formula  symmetry  functional  Rb4SeTe–K4SeTe mixing energy (R-3m endmembers as reference) [meV/atom]
KRb3SeTe  R3m  DFT-LDA  10.59